CaBaH2O2At2 (Cm, monoclinic) by DFT-HSE06 => mean distance from Ca to its 3 nearest neighbours 2.353 Å, mean distance from Ba to its 3 nearest neighbours 2.622 Å